Simulation summary

When SrNiPtGe2 (I-4m2, No. 119) is calculated with r2SCAN meta-GGA, the hyperbolic bandwidth is 0.00 eV and the interband ε2 averaged over 800–2500 nm is 20.
We ran r2SCAN meta-GGA on Ca3Au8Bi (P3m1) and found that its hyperbolic bandwidth is 0.00 eV and its interband ε2 averaged over 800–2500 nm is 59.
When BaZnGa (Cmce, No. 64) is calculated with r2SCAN meta-GGA, the hyperbolic bandwidth is 0.00 eV and the interband ε2 averaged over 800–2500 nm is 28.
We ran r2SCAN meta-GGA on Sc5RhAg4 (P4/mmm, No. 123) and found that its hyperbolic bandwidth is 0.00 eV and its interband ε2 averaged over 800–2500 nm is 14.
When YNi2Al (Pmma, No. 51) is calculated with r2SCAN meta-GGA, the hyperbolic bandwidth is 0.00 eV and the interband ε2 averaged over 800–2500 nm is 44.
We ran r2SCAN meta-GGA on Zr6MoAg (I4/mmm) and found that its hyperbolic bandwidth is 0.00 eV and its interband ε2 averaged over 800–2500 nm is 49.
We ran r2SCAN+rVV10 on Cs2CaYbP2 (P-4m2, No. 115) and found that its hyperbolic bandwidth is 0.00 eV and its interband ε2 averaged over 800–2500 nm is 2.1.
When Mg3Pd2Al9 (Immm, No. 71) is calculated with r2SCAN meta-GGA, the hyperbolic bandwidth is 0.00 eV and the interband ε2 averaged over 800–2500 nm is 45.
When ordered Ta0.25Nb0.75W (Pmmm, No. 47) is calculated with r2SCAN meta-GGA, the hyperbolic bandwidth is 0.00 eV and the interband ε2 averaged over 800–2500 nm is 25.
We ran r2SCAN meta-GGA on NiS (P63/m, No. 176) and found that its hyperbolic bandwidth is 0.00 eV and its interband ε2 averaged over 800–2500 nm is 34.
We ran r2SCAN meta-GGA on CoPd3 (I4/mmm, No. 139) and found that its hyperbolic bandwidth is 0.00 eV and its interband ε2 averaged over 800–2500 nm is 48.
When Y3Sc2Ag3 (Immm, No. 71) is calculated with r2SCAN meta-GGA, the hyperbolic bandwidth is 0.00 eV and the interband ε2 averaged over 800–2500 nm is 36.
When Zn (P63/mmc) is calculated with r2SCAN meta-GGA, the hyperbolic bandwidth is 0.00 eV and the interband ε2 averaged over 800–2500 nm is 12.
We ran r2SCAN meta-GGA on Ba2Ag4SnGe3 (P-4m2, No. 115) and found that its hyperbolic bandwidth is 0.00 eV and its interband ε2 averaged over 800–2500 nm is 26.
We ran r2SCAN meta-GGA on NiAuAl2 (P4/mmm, No. 123) and found that its hyperbolic bandwidth is 0.00 eV and its interband ε2 averaged over 800–2500 nm is 17.
When Cu10ZnAl6 (P-31m, No. 162) is calculated with r2SCAN meta-GGA, the hyperbolic bandwidth is 0.00 eV and the interband ε2 averaged over 800–2500 nm is 38.
We ran r2SCAN meta-GGA on Ca2NiRuGe2 (P-4m2, No. 115) and found that its hyperbolic bandwidth is 0.00 eV and its interband ε2 averaged over 800–2500 nm is 23.
We ran r2SCAN meta-GGA on Ni5Si2 (Cccm) and found that its hyperbolic bandwidth is 0.00 eV and its interband ε2 averaged over 800–2500 nm is 48.
We ran r2SCAN meta-GGA on Ca3NiIn3Sn2 (P-62m, No. 189) and found that its hyperbolic bandwidth is 0.00 eV and its interband ε2 averaged over 800–2500 nm is 29.
We ran r2SCAN+rVV10 on In2Sn2Bi (I4/mmm) and found that its hyperbolic bandwidth is 0.00 eV and its interband ε2 averaged over 800–2500 nm is 74.
When YRu2 (P63/mmc, No. 194) is calculated with r2SCAN meta-GGA, the hyperbolic bandwidth is 0.00 eV and the interband ε2 averaged over 800–2500 nm is 54.
When V2Co9Pd (P4/mmm) is calculated with r2SCAN meta-GGA, the hyperbolic bandwidth is 0.00 eV and the interband ε2 averaged over 800–2500 nm is 61.
When Y3RhPt2 (Cmmm, No. 65) is calculated with r2SCAN meta-GGA, the hyperbolic bandwidth is 0.00 eV and the interband ε2 averaged over 800–2500 nm is 17.
When Zr5Ti (P-62m, No. 189) is calculated with r2SCAN meta-GGA, the hyperbolic bandwidth is 0.00 eV and the interband ε2 averaged over 800–2500 nm is 52.